Simulation summary

WC predicts that the (001) surface of HfTiO4 [P2/c] (10.1 Å film) (remark: doubtful: it includes the strain energy of another functional's geometry) has a surface energy σ of 1.24 J m⁻². PET-OMat-S (machine-learned potential) predicts that the (001) surface of CdSe [Fm-3m] (14.2 Å film) has a surface energy σ of 0.23 J m⁻². Experimentally, ZrO2 (amorphous) has a mean surface energy of 0.7 J/m² (surface enthalpy, derived from calorimetric data). rigid-ion Morse (force field) gives the (110) facet of anatase-type ZrO2 (film thickness 5.7 Å) a surface energy σ of 2.64 J m⁻². CHGNet 0.3.0 (machine-learned potential) gives the (110) facet of face-centered cubic Hf (film thickness 14.0 Å) a surface energy σ of 1.51 J m⁻².